{"compound": "oxygen interstitial close to the amorphous Al2O3/amorphous In3GaZn2O8 interface", "system": "depth 2.9 Å in a-Al2O3 from interface 2, q = +2: 2 Al and 1 In neighbours, q = -2: 2 Al and 1 Zn neighbours", "method": "HSE", "remark": "one site in one model; the defect moves or rebonds away from this site; this method missed its lab check", "+1/0 trap level above the valence band edge of amorphous In3GaZn2O8 [eV]": 0.92, "depth of the (+1/0) defect level below the conduction band edge of amorphous In3GaZn2O8 [eV]": 1.35, "+1/0 trap level above the valence band edge of amorphous Al2O3 [eV]": 1.39, "depth of the (+1/0) defect level below the conduction band edge of amorphous Al2O3 [eV]": 4.05}
{"compound": "Cu on In's site near the interface of amorphous HfO2 on amorphous In3GaZn2O8", "system": "0.6 Å into the amorphous In3GaZn2O8 from interface 2, at a site bonded to 6 O", "method": "HSE", "remark": "one site in one model; includes a wider rearrangement of the stack; involves a charge at which the stack's own anions bond to each other; not converged with the cell's size", "+1/0 trap level above the valence band edge of amorphous In3GaZn2O8 [eV]": 1.08, "depth of the (+1/0) defect level below the conduction band edge of amorphous In3GaZn2O8 [eV]": 1.19, "+1/0 trap level above the valence band edge of amorphous HfO2 [eV]": 1.07, "depth of the (+1/0) defect level below the conduction band edge of amorphous HfO2 [eV]": 4.49}